Cd4SnS3Te2 (R3m) | PBEsol (remark: without LO-TO splitting) | highest optical phonon frequency at Γ 228 cm-1